Computed values

[HSE] HfO2 [Pca21], Al on Hf's site next to Si on Hf's site (remark: the host may rearrange around Al_Hf–Si_Hf(+2); shallow levels aren't counted): maximum stable defect charge q = 2 e
[HSE] GaN, defect pair of lithium replacing gallium and arsenic replacing nitrogen (Li_Ga–As_N) (remark: As_N–Li_Ga(+4) can rearrange into a lower defect; As_N–Li_Ga(+4) may not be converged; As_N–Li_Ga can rearrange into a lower defect; a lower state of As_N–Li_Ga(+4) may be missing; shallow levels aren't counted): maximum stable defect charge q = 4 e